Formula	Case	Functional	Remark	Transition level above valence band of 4H-SiC (-3/-4) [eV]
V_Si close to the interface between nitrided SiO2 and the polar faces of 4H-SiC	1.3 Å into the 4H-SiC from interface 2, the C face, (000-1), of 4H-SiC against nitrided SiO2, at a site bonded to 2 C + 2 N	HISS	one site in one model; one charge is only metastable; the same calculation in HSE06 missed its lab check	4.74